{"formula": "cyclo[CH(SiI3)CHCHCHCH] adsorbed on Si-terminated C54-TiSi2(111)", "xc": "RPBE//rev-vdW-DF2", "remark": "the same calculation in rev-vdW-DF2 missed its lab check", "adsorption energy E_ads (negative = bound) [eV]": 0.48, "E_f (vs. HI(g), SiH4(g), CH4(g), H2(g)) [eV]": 5.36}